{"compound": "amorphous In-Ga-Zn oxide (In:Ga:Zn = 5:1:6)", "system": "O atom (bonded to 2 In and 2 Zn; 2.60 Å from the defect) at interstitial H (charge +1; as a hydroxyl; nearest metals Zn at 2.5 Å, In at 2.6 Å, In at 2.7 Å, In at 3.1 Å and Ga at 3.2 Å)", "method": "HSE06 on r2SCAN geometries", "remark": "such values missed their lab check; a learned potential made the glass", "¹⁷O quadrupole coupling constant (C_Q) [MHz]": 4.50}
{"compound": "a-InGaZnO4 (cooling rate 3 K/ps)", "system": "O atom (bonded to 1 In, 1 Ga and 1 Zn; 2.91 Å from the defect) at an O vacancy (charge +2; the missing O was bonded to 1 In, 1 Ga and 2 Zn; nearest metals Zn at 2.1 Å, Zn at 2.3 Å, In at 2.5 Å, Zn at 3.0 Å and Ga at 3.1 Å)", "method": "LAK on r2SCAN geometries", "remark": "such values missed their lab check; a learned potential made the glass; includes a lasting rearrangement of the glass", "¹⁷O quadrupole coupling constant (C_Q) [MHz]": 5.16}
{"compound": "amorphous In-Ga-Zn-O (In:Ga:Zn = 3:1:2)", "system": "O atom (bonded to 2 In and 2 Zn at 1.98 to 2.26 Å), pristine, quenched model 7", "method": "r2SCAN with semicore states", "remark": "such values missed their lab check; a learned potential made the glass", "¹⁷O quadrupole coupling constant (C_Q) [MHz]": 2.21}
{"compound": "amorphous In-Ga-Zn-O (In:Ga:Zn = 4:1:1)", "system": "O atom (bonded to 4 In at 2.13 to 2.30 Å), pristine, quenched model 3", "method": "HSE06 on r2SCAN geometries", "remark": "such values missed their lab check; a learned potential made the glass", "¹⁷O quadrupole coupling constant (C_Q) [MHz]": -2.61}
{"compound": "amorphous gallium zinc oxide with an atomic Ga:Zn ratio of 1:5", "system": "O atom (bonded to 1 Ga and 2 Zn; 3.58 Å from the defect) at an O vacancy holding one H (charge +1; as H on metal; the missing O was bonded to 2 Ga and 1 Zn; nearest metals Ga at 1.7 Å, Zn at 1.8 Å, Ga at 3.0 Å, Zn at 3.5 Å and Zn at 3.5 Å)", "method": "HSE06 on r2SCAN geometries", "remark": "such values missed their lab check; a learned potential made the glass; includes a lasting rearrangement of the glass", "¹⁷O quadrupole coupling constant (C_Q) [MHz]": 4.76}
{"compound": "amorphous In-Ga-Zn-O (In:Ga:Zn = 10:1:1)", "system": "O atom (bonded to 3 In; 3.51 Å from the defect) at interstitial H (charge -1; as a hydroxyl; nearest metals In at 2.6 Å, Ga at 2.7 Å, In at 2.7 Å, In at 2.7 Å and In at 2.8 Å)", "method": "DFT-r2SCAN", "remark": "such values missed their lab check; a learned potential made the glass; it may ionize in a larger cell; metals trap two of the electrons, and in HSE06 such forms are almost never as stable as charge +1", "¹⁷O quadrupole coupling constant (C_Q) [MHz]": 4.95, "ηQ": 0.54}
{"compound": "amorphous In-Ga-Zn oxide (In:Ga:Zn = 3:2:1)", "system": "O atom (bonded to 2 In and 1 Ga at 1.84 to 2.12 Å), defect-free, quenched sample 1", "method": "DFT-r2SCAN", "remark": "such values missed their lab check; a learned potential made the glass", "¹⁷O quadrupole coupling constant (C_Q) [MHz]": 5.26, "ηQ": 0.25}
{"compound": "amorphous indium zinc oxide with an atomic In:Zn ratio of 5:1", "system": "O atom (bonded to 3 In at 1.99 to 2.11 Å), pristine, quenched model 2", "method": "r2SCAN with semicore states", "remark": "such values missed their lab check; a learned potential made the glass", "¹⁷O quadrupole coupling constant (C_Q) [MHz]": 4.71}
{"compound": "amorphous indium gallium oxide with an atomic In:Ga ratio of 3:1", "system": "O atom (bonded to 2 In and 1 Ga; 2.93 Å from the defect) at an O vacancy holding one H (charge -1; as H on metal; the missing O was bonded to 2 In and 2 Ga; nearest metals Ga at 2.0 Å, In at 2.2 Å, In at 2.4 Å, Ga at 2.5 Å and Ga at 3.3 Å)", "method": "LAK on r2SCAN geometries", "remark": "such values missed their lab check; a learned potential made the glass; it may ionize in a larger cell; metals trap two of the electrons, and in HSE06 such forms are almost never as stable as charge +1; includes a lasting rearrangement of the glass", "¹⁷O quadrupole coupling constant (C_Q) [MHz]": 5.48}
{"compound": "a-Ga2O3", "system": "O atom (bonded to 4 Ga at 1.95 to 2.22 Å), pristine, quenched model 3", "method": "r2SCAN with semicore states", "remark": "such values missed their lab check; a learned potential made the glass", "¹⁷O quadrupole coupling constant (C_Q) [MHz]": 4.52}
{"compound": "amorphous In-Ga-Zn oxide (In:Ga:Zn = 2:1:1)", "system": "O atom (bonded to 3 In and 1 Ga at 1.85 to 2.33 Å), defect-free, quenched sample 5", "method": "LAK on r2SCAN geometries", "remark": "such values missed their lab check; a learned potential made the glass", "¹⁷O quadrupole coupling constant (C_Q) [MHz]": -3.26}
{"compound": "amorphous indium zinc oxide with an atomic In:Zn ratio of 1:1", "system": "O atom (bonded to 3 In and 1 Zn; 3.93 Å from the defect) at an O vacancy holding two H (charge 0; as two H on metals; the missing O was bonded to 4 In; nearest metals In at 2.1 Å, In at 2.2 Å, In at 2.2 Å, In at 2.3 Å and Zn at 3.5 Å)", "method": "LAK on r2SCAN geometries", "remark": "such values missed their lab check; a learned potential made the glass", "¹⁷O quadrupole coupling constant (C_Q) [MHz]": 1.54}
{"compound": "amorphous In-Ga-Zn-O (In:Ga:Zn = 2:1:3)", "system": "O atom (bonded to 1 In, 1 Ga and 2 Zn; 3.31 Å from the defect) at interstitial H (charge -1; as H on metal; nearest metals In at 1.7 Å, Ga at 2.6 Å, Zn at 2.7 Å, Ga at 2.8 Å and Zn at 3.1 Å)", "method": "HSE06 on r2SCAN geometries", "remark": "such values missed their lab check; a learned potential made the glass; usually not the lowest form at this charge; includes a lasting rearrangement of the glass", "¹⁷O quadrupole coupling constant (C_Q) [MHz]": -1.02}
{"compound": "amorphous In-Ga-Zn-O (In:Ga:Zn = 1:1:2)", "system": "O atom (bonded to 1 In, 1 Ga and 2 Zn; 2.95 Å from the defect) at interstitial H (charge -1; as H on metal; nearest metals Zn at 1.7 Å, Zn at 1.8 Å, Ga at 2.2 Å, Zn at 2.9 Å and Zn at 3.1 Å)", "method": "DFT-r2SCAN", "remark": "such values missed their lab check; a learned potential made the glass; usually not the lowest form at this charge; includes a lasting rearrangement of the glass", "¹⁷O quadrupole coupling constant (C_Q) [MHz]": 2.37, "ηQ": 0.20}
{"compound": "amorphous In-Ga-Zn oxide (In:Ga:Zn = 2:3:1)", "system": "O atom (bonded to 2 In, 1 Ga and 1 Zn; 2.69 Å from the defect) at interstitial H (charge -1; as H on metal; nearest metals Zn at 1.6 Å, Ga at 1.9 Å, Zn at 2.3 Å, Ga at 2.8 Å and Ga at 3.0 Å)", "method": "DFT-r2SCAN", "remark": "such values missed their lab check; a learned potential made the glass; usually not the lowest form at this charge", "¹⁷O quadrupole coupling constant (C_Q) [MHz]": 2.77, "ηQ": 0.67}
{"compound": "amorphous In-Ga-Zn-O (In:Ga:Zn = 4:2:3)", "system": "O atom (bonded to 3 In and 1 Ga; 3.94 Å from the defect) at an O vacancy holding two H (charge 0; as two H on metals; the missing O was bonded to 4 In; nearest metals In at 2.1 Å, In at 2.2 Å, In at 2.6 Å, In at 2.6 Å and In at 3.3 Å)", "method": "LAK on r2SCAN geometries", "remark": "such values missed their lab check; a learned potential made the glass", "¹⁷O quadrupole coupling constant (C_Q) [MHz]": 1.52}
{"compound": "amorphous indium gallium oxide with an atomic In:Ga ratio of 1:1", "system": "O atom (bonded to 2 In and 2 Ga; 3.76 Å from the defect) at interstitial H (charge -1; as H on metal; nearest metals Ga at 1.6 Å, Ga at 2.5 Å, Ga at 2.5 Å, In at 2.9 Å and Ga at 3.2 Å)", "method": "DFT-r2SCAN", "remark": "such values missed their lab check; a learned potential made the glass; usually not the lowest form at this charge", "¹⁷O quadrupole coupling constant (C_Q) [MHz]": -1.91, "ηQ": 0.70}
{"compound": "amorphous In-Ga-Zn-O (In:Ga:Zn = 5:1:3)", "system": "O atom (bonded to 2 In and 1 Zn; to 1 In and 2 Zn without the defect; 2.71 Å from the defect) at an O vacancy holding two H (charge 0; as two H on metals; the missing O was bonded to 3 In and 1 Zn; nearest metals In at 2.0 Å, In at 2.5 Å, Zn at 2.5 Å, In at 2.7 Å and In at 2.8 Å)", "method": "HSE06 on r2SCAN geometries", "remark": "such values missed their lab check; a learned potential made the glass; includes a lasting rearrangement of the glass", "¹⁷O quadrupole coupling constant (C_Q) [MHz]": 4.75}